With HSE06 on r²SCAN geometries, we obtain for an O atom (bonded to 3 Ga; 3.64 Å from the defect) at interstitial H (charge -1; as a hydroxyl; nearest metals Ga at 2.5 Å, Ga at 2.5 Å, Ga at 2.6 Å, Ga at 2.6 Å and Ga at 3.0 Å) in amorphous indium gallium oxide with an atomic In:Ga ratio of 1:5 (remark: such values missed their lab check; a learned potential made the glass; metals trap two of the electrons, and in HSE06 such forms are almost never as stable as charge +1) a nuclear quadrupole coupling constant C_Q of ¹⁷O of 5.33 MHz.